Calculated properties

Within r²SCAN+U, harmonic, MgBeTe2 (space group I-42d) is found to have a lowest optical phonon frequency at Γ from r2SCAN+U (negative if imaginary) of 70 1/cm, a r2SCAN+U maximum zone-center phonon frequency without the nonanalytic correction of 448 1/cm, a lowest phonon frequency at cell-doubling wave vectors (r2SCAN+U, negative if imaginary) of 52 1/cm, a r2SCAN+U most negative phonon frequency (0 if no imaginary modes) of 0 1/cm, a maximum phonon frequency (r2SCAN+U) of 457 1/cm and an average phonon frequency (r2SCAN+U) of 211 1/cm.